According to r2SCAN+U, Li3Cr2C2O14P2 [P1] has a ΔHf of -2.18 eV/atom.
At the HSE level, ordered Cs0.5K0.5ClF [I4mm] shows a theoretical bandgap energy of 4.54 eV.